DFT results

| Compound | Symmetry | Functional | Result |
|---|---|---|---|
| Ca2Ga2Sn | #65 | DFT-r2SCAN | interband ε2 (0.5 eV) 21; interband ε2 (0.75 eV) 21; interband ε2 (1 eV) 26; interband ε2 (1.25 eV) 22; interband ε2 (1.5 eV) 16; interband ε2 (2 eV) 13 |
| CeRePO | #129 | DFT-r2SCAN | formation energy -2.0 eV/atom |
| ordered Ga0.8Al0.2 | #123 | DFT-r2SCAN | interband ε2 (3 eV) 11; interband ε2 (5 eV) 2.9 |
| TaPt3Al2 | #123 | DFT-r2SCAN | reflectance (450 nm) 45 %; reflectance (550 nm) 49 %; reflectance (633 nm) 53 %; reflectance (650 nm) 55 % |